{"compound": "tetragonal Co3Pd5", "space_group": "P4/nmm", "method": "PBEsol+DMFT at 600 K with a fixed double counting", "spectral weight on magnetic ions normalised to the total at the poorer edge of the DMFT energy gap, assigned 0 if there is no gap or a broad band sets it [%]": 0.00, "site-averaged persistent magnetic moment μ_Co in DMFT [Bohr magnetons]": 1.70}
{"compound": "tetragonal CrNb5O4", "space_group": "P4/mmm", "method": "DFT (r2SCAN)", "atomic volume [Å^3/atom]": 13}
{"compound": "orthorhombic Bi3CsTi3", "space_group": "Immm", "system": "(011) slab", "method": "DFT (r2SCAN)", "E_surf [J m-2]": 0.2}
{"compound": "hexagonal LuO3Sc", "space_group": "P6_3cm", "method": "DFT (r2SCAN)", "magnetization M [μ_B/atom]": 0.0}
{"compound": "monoclinic S53W26", "space_group": "Pm", "method": "hybrid DFT (HSE06)", "calculated band gap [eV]": 1.4}
{"compound": "hexagonal AlB4Fe", "space_group": "P6/mmm", "method": "DFT (r2SCAN)", "maximum magnetic moment on an individual atom [Bohr magnetons]": 2.78, "saturation magnetisation μ_0M_s [T]": 0.00, "unsigned degree of spin polarisation at E_F [%]": 0.00, "energy change from FM to the most stable non-FM ordering [meV per magnetic atom]": -19.8}
{"compound": "orthorhombic SiY3", "space_group": "Cmcm", "method": "DFT (r2SCAN)", "ΔE_f [eV per atom]": -0.5}
{"compound": "monoclinic Ba2Ge2Sr", "space_group": "P2_1/c", "method": "DFT (r2SCAN)", "remark": "the magnetic order is undecided", "magnetization M [μ_B/atom]": 0.0}
{"compound": "monoclinic LaS4V", "space_group": "P2_1/c", "method": "r2SCAN+rVV10", "magnetization M [μ_B/atom]": 0.0}
{"compound": "tetragonal BiKTeTi2", "space_group": "I4mm", "system": "double counting: fixed, bands: r2scan, kelvin: 600", "method": "r2SCAN+DMFT at 600 K with a fixed double counting", "spectral weight on magnetic ions normalised to the total at the poorer edge of the DMFT energy gap, assigned 0 if there is no gap or a broad band sets it [%]": 0.00}
{"compound": "NiAs-type MnSb", "space_group": "P6_3/mmc", "system": "(21-30) slab", "method": "DFT (r2SCAN)", "work function Φ [eV]": 4.5}
{"compound": "tetragonal Ba2N8ThZr4", "space_group": "I4mm", "method": "hybrid DFT (HSE06)", "calculated minimum vertical gap between the valence and conduction bands [eV]": 0.41}
{"compound": "orthorhombic B4V3", "space_group": "Immm", "method": "DFT (r2SCAN)", "r2SCAN logarithmically averaged phonon energy ħω_log [meV]": 43.1, "twice the first moment of the Eliashberg function α²F(ω) in r2SCAN [meV²]": 724}
{"compound": "cubic N6Th2TiW", "space_group": "Fm-3m", "method": "DFT (r2SCAN)", "bulk elastic modulus [GPa]": 259}
{"compound": "tetragonal BiGaO3", "space_group": "I4/m", "method": "optB86b-vdW", "magnetization M [μ_B/atom]": 0.0}
{"compound": "tetragonal Sb3SrZn", "space_group": "P4/nmm", "method": "DFT (r2SCAN)", "ρ [g/cm³]": 5.76, "energy above the lowest-energy combination of other phases [meV atom⁻¹]": 192, "atomisation energy per atom [eV per atom]": 2.54, "electronic density of states at the Fermi level N(E_F) [per eV per atom]": 0.43}
{"compound": "orthorhombic BiCsSr", "space_group": "Pnma", "system": "(100) slab", "method": "r2SCAN+rVV10", "E_surf [J m-2]": 0.4}
{"compound": "Lu4O5", "space_group": "C2/m", "method": "r2SCAN+rVV10", "ΔE_f [eV per atom]": -3.5}
{"compound": "tetragonal CoCrErSi2", "space_group": "P4/mmm", "system": "(106) slab", "method": "DFT (r2SCAN)", "work function Φ [eV]": 4.1}
{"compound": "Ba3Y2P4", "space_group": "R-3", "method": "DFT (r2SCAN)", "ΔE_f [eV per atom]": -1.4}
{"compound": "tetragonal IrReTa", "space_group": "I4_1/amd", "system": "along: 0 0 1", "method": "DFT (r2SCAN)", "σ_ideal (tension ∥ c) [GPa]": 41.4, "tensile strain at maximum stress [%]": 25}
{"compound": "monoclinic MgP2Sn", "space_group": "P2_1/c", "method": "hybrid DFT (HSE06)", "calculated minimum vertical gap between the valence and conduction bands [eV]": 1.64, "bandgap calculated with spin–orbit coupling (SOC) [eV]": 1.64}
{"compound": "tetragonal MnO4Ti", "space_group": "I4_1md", "method": "r2SCAN+U", "maximum magnetic moment on an individual atom [Bohr magnetons]": 2.56, "saturation magnetisation μ_0M_s [T]": 0.00, "energy change from FM to the most stable non-FM ordering [meV per magnetic atom]": -5.9}
{"compound": "Mg2CoO4", "space_group": "Fd-3m", "method": "DFT (r2SCAN)", "rigidity modulus [GPa]": 89, "modulus of elasticity in tension [GPa]": 225}
{"compound": "GeTcO4", "space_group": "P21/c", "method": "DFT (r2SCAN)", "rigidity modulus [GPa]": 112, "modulus of elasticity in tension [GPa]": 291}
{"compound": "triclinic NiRh7S12", "space_group": "P1", "method": "DFT (r2SCAN)", "rigidity modulus [GPa]": 78, "modulus of elasticity in tension [GPa]": 199}
{"compound": "CrB-type BNi", "method": "r2SCAN+rVV10", "ρ [g/cm³]": 7.35, "atomisation energy per atom [eV per atom]": 5.86, "electronic density of states at the Fermi level N(E_F) [per eV per atom]": 0.258, "experimental value": "density = 7.13 g/cm³ (CrB type)"}
{"compound": "tetragonal Te4TiZn2", "space_group": "I-4", "method": "r2SCAN+rVV10", "atomic volume [Å^3/atom]": 31}
{"compound": "orthorhombic MoNiO3", "space_group": "Cmcm", "method": "DFT (r2SCAN)", "calculated minimum vertical gap between the valence and conduction bands [eV]": 1.17}
{"compound": "rhombohedral CGaTi6", "space_group": "R-3", "method": "DFT (r2SCAN)", "remark": "the magnetic order is undecided", "maximum magnetic moment on an individual atom [Bohr magnetons]": 0.09, "saturation magnetisation μ_0M_s [T]": 0.10, "unsigned degree of spin polarisation at E_F [%]": 8, "energy change from FM to the most stable non-FM ordering [meV per magnetic atom]": 3}
{"compound": "C14H8N2Se", "space_group": "P21", "method": "hybrid DFT (HSE06)", "calculated minimum vertical gap between the valence and conduction bands [eV]": 1.29}
{"compound": "monoclinic In2O5Ta", "space_group": "Cc", "method": "DFT (r2SCAN)", "ΔE_f [eV per atom]": -2.3}